Calculated properties

crystal; symmetry; theory; result
monoclinic InNaSTe; Cc; HSE06; "density 3.847 g cm⁻³; mean nearest-neighbour (NN) spacing 2.627 angstrom; a 9.600 angstrom; cell parameter along the b axis 9.646 angstrom; unit-cell parameter c 7.104 angstrom; β (conventional cell) 128.7 °"
Li3Nb2VCo3Al3; Imm2; HSE06; "density 5.772 g cm⁻³; mean nearest-neighbour (NN) spacing 2.482 angstrom; a 4.120 angstrom; cell parameter along the b axis 12.35 angstrom; unit-cell parameter c 5.829 angstrom; mean separation ⟨d⟩ between niobium and its 8 closest neighbors 2.548 angstrom"
monoclinic BiIn2LaTeS3; Pm; r2SCAN; "density 5.486 g cm⁻³; mean nearest-neighbour (NN) spacing 2.864 angstrom; a 7.332 angstrom; cell parameter along the b axis 4.300 angstrom; unit-cell parameter c 8.195 angstrom; β (conventional cell) 110.2 °"
MgGe4O9; C2; r2SCAN; "density 4.734 g cm⁻³; mean nearest-neighbour (NN) spacing 1.787 angstrom; a 7.063 angstrom; cell parameter along the b axis 10.54 angstrom; unit-cell parameter c 4.821 angstrom; β (conventional cell) 116.3 °"